First-principles data

Formula; Functional; Remark; n-SBH [eV]; p-SBH [eV]; measured
hexagonal magnesium(10-10)/orthorhombic zinc silicon nitride (100) interface; r2SCAN+rVV10 with HSE06 band edges; this method failed a lab check: a barrier's change between two metals on one substrate; 2.45; 2.43; -
Im-3m Fe(111) on P63mc CdS(10-10); r2SCAN+rVV10 with HSE06 band edges; this method failed a lab check: a barrier's change between two metals on one substrate; 0.29; 1.90; -
hexagonal lanthanum(0001)/cubic silicon(111) interface; r2SCAN+rVV10 with HSE06 band edges; this method failed a lab check: a barrier's change between two metals on one substrate; 0.39; 0.73; La on Si: Schottky barrier for electrons 0.4 eV (n-type), Schottky barrier for holes 0.7 eV (p-type)
α-In2Se3 monolayer (octahedral indium down) supported on aluminum(100); r2SCAN+rVV10 with HSE06 band edges; "the sheet didn't stay whole; this method failed a lab check: a barrier's change between two contacts, against spectra"; 0.271; 1.267; -
LaS on ZnSe(001); r2SCAN with HSE06 band edges; this method failed its lab check; 0.80; 1.49; -
O-terminated diamond(110)/Sc5Pb3 interface; r2SCAN with HSE06 band edges; this method failed its lab check; 3.96; 1.34; -
hexagonal titanium diboride (0001)/spinel magnesium scandium sulfide (100) interface; r2SCAN+rVV10 with HSE06 band edges; this method failed a lab check: a barrier's change between two metals on one substrate; 0.23; 2.38; -
Cmcm NbB(010) on F-43m AlAs(110); r2SCAN+rVV10 with HSE06 band edges; this method failed a lab check: a barrier's change between two metals on one substrate; 0.97; 1.01; -
D022 NbGa3(101)/orthorhombic calcium bromide (010) interface; r2SCAN+rVV10 with HSE06 band edges; this method failed a lab check: a barrier's change between two metals on one substrate; 2.62; 3.26; -
P63/mmc Ti2AlC(0001) on I-42m Ag2ZnSnS4(103); r2SCAN+rVV10 with HSE06 band edges; this method failed a lab check: a barrier's change between two metals on one substrate; 0.92; 0.41; -
hexagonal titanium(10-10)/trigonal silica(01-11) interface; r2SCAN+rVV10 with HSE06 band edges; this method failed a lab check: a barrier's change between two metals on one substrate; 2.18; 5.68; Ti on SiO2 (amorphous): Schottky barrier for electrons 2.7 eV (film, metal-SiO2-Si(100) tunnel diodes, oxide 2-4 nm, mean value, C-V curves)
phosphorene monolayer supported on antimony(0001); r2SCAN+rVV10 with HSE06 band edges; this method failed a lab check: a barrier's change between two contacts, against spectra; 0.551; 0.966; -